{"compound": "beta-silicon nitride", "system": "nearest-neighbor P_Si–O_i pair, global-minimum configuration found for each charge state", "method": "HSE06", "remark": "the pair may not be bound; not checked against measurements", "trace of the relaxation volume tensor for q = +1, E_F at the VBM [Å^3]": 3.6, "relaxation volume of the defect with charge +1, electron chemical potential at the CBM [Å^3]": 5.9, "rate of change of the formation energy with equibiaxial tensile strain in (001), charge +1, Fermi level at the top of the valence band [meV/%]": -147, "lowest slope of formation energy vs. tensile strain among defect orientations, uniaxial stress along [100], charge +1, Fermi level at the valence band maximum [meV/%]": -167, "upper limit over orientations of the formation energy vs. tensile strain slope, uniaxial stress along [100], charge +1, Fermi energy at the valence band edge [meV/%]": 31}
{"compound": "wurtzite GaN", "space_group": "P63mc", "system": "interstitial Cl, in the lowest form on its migration path", "method": "PBEsol", "remark": "a rival form or path lies close; not checked against measurements", "trace of the relaxation volume tensor for q = -1, E_F at the VBM [Å^3]": 21.0, "relaxation volume of the defect with charge -1, electron chemical potential at the CBM [Å^3]": 15.4}